- BiCY3 [#127], (100) surface plane, 3.4-Å-thick slab: v2-sregTM E_vac − E_F 2.85 eV
- BaGa2Al4, (110) film, about 9 Å thick (on the ordered crystal's own axes), with In for the outermost Ga: DFT-PBEsol E_vac − E_F 3.90 eV
- V-Mo-Ru compound V3Mo2Ru [#123], (110) surface plane, 6.4-Å-thick slab: DFT-HSE06 E_vac − E_F 4.76 eV
- Zr2Co2Al [Immm], (010) surface, 13.0 Å film: DFT-PBEsol E_vac − E_F 4.29 eV
- Mn-Fe-Pd-Ni compound MnFe2PdNi2 [#123], (110) surface plane, 3.7-Å-thick slab: DFT-r2SCAN E_vac − E_F 4.48 eV
- ThC, (001) film, about 8 Å thick, with Nb for the outermost Th: v2-sregTM E_vac − E_F 4.32 eV
- C3Si4Sn [#160], (11-20) surface plane, 8.3-Å-thick slab: DFT-PBEsol E_vac − E_F 4.83 eV
- V [Fd-3m], (001) surface, 6.3 Å film: DFT-r2SCAN E_vac − E_F 3.40 eV [lab value: V (Im-3m): work function = 4.3 eV (bulk)]
- ordered W0.8Mo0.2 [#87], (100) surface plane, 10.6-Å-thick slab: DFT-PBEsol E_vac − E_F 4.36 eV
- Hf-Cu-Zn compound Hf6CuZn5 [#71], (001) surface plane, 13.8-Å-thick slab: DFT-PBEsol E_vac − E_F 4.42 eV
- Nb-V-W compound Nb2VW [#225], (110) surface plane, 6.7-Å-thick slab: HSE12s+SOC E_vac − E_F 4.82 eV
- Sr-Au-Ag compound SrAuAg [#187], (11-20) surface plane, 11.8-Å-thick slab: DFT-HSE06 E_vac − E_F 3.25 eV
- Ti4MoC4 [I4/m], (001) surface, 8.6 Å film: HSEsol+SOC E_vac − E_F 4.08 eV
- Ti3Te4, (110) film, about 7 Å thick: DFT (LDA) E_vac − E_F 4.64 eV
- Nb-Mo-Ni compound Nb2MoNi [#123], (110) surface plane, 9.1-Å-thick slab: r2SCAN+rVV10 E_vac − E_F 4.60 eV
- Ti-Au-Al compound TiAu2Al [#123], (110) surface plane, 6.5-Å-thick slab: MS0 E_vac − E_F 4.49 eV
- Co-Pd compound Co4Pd [#166], (10-11) surface plane, 6.6-Å-thick slab: DFT-HSE06 (remark: doubtful: the cells may be in different spin or electronic states, so their differences needn't come from the stated change) E_vac − E_F 4.30 eV
- Au2Sn2Sb (gold tin antimonide) [#36], (010) surface plane, 6.3-Å-thick slab: HSE12s E_vac − E_F 4.34 eV
- Sc-Pd-Au compound ScPd4Au3 [#139], (100) surface plane, 4.1-Å-thick slab: DFT-r2SCAN E_vac − E_F 4.94 eV
- In-Ga-Bi compound InGa4Bi [#191], (11-20) surface plane, 11.8-Å-thick slab: DFT-HSE06 E_vac − E_F 4.16 eV
- Mg5Sb (magnesium antimonide) [#65], (100) surface plane, 8.9-Å-thick slab: BEEF-vdW E_vac − E_F 3.97 eV
- La3Cu2Zn [P4/mmm], (110) surface, 10.3 Å film: rev-vdW-DF2 E_vac − E_F 2.98 eV
- Pt-Cu compound PtCu6 [#166], (10-11) surface plane, 6.9-Å-thick slab: optB88-vdW E_vac − E_F 4.73 eV
- ZrTi3N4 [I4/mmm], (100) surface, 8.6 Å film: DFT-r2SCAN E_vac − E_F 2.38 eV